Computed values

Formula & System & Functional & Average linear lattice strain if the cell were allowed to relax [%] & Doping-induced linear strain coefficient β (ε = βN) [Å3] \\
\hline
GaAs (F-43m) with Al on 6.25% of the Ga sites (1.4×10²¹ cm⁻³) & periodic array of neutral dopants, at the undoped r2SCAN lattice & r2SCAN meta-GGA & 0.012 & 0.09 \\
Fd-3m Si_(1−x)Bi_x with x = 0.463% (2.3×10²⁰ substitutional Bi atoms per cm³) & periodic array of neutral dopants, at the undoped r2SCAN lattice & r2SCAN meta-GGA & 0.102 & 4.43 \\